Within HSE, interstitial Si in GaAl3P4 in P-43m (an ordered alloy) (remark: the guest may have taken a host atom's site) is found to have a d_min(Si–P), q = +4 of 2.25 Å.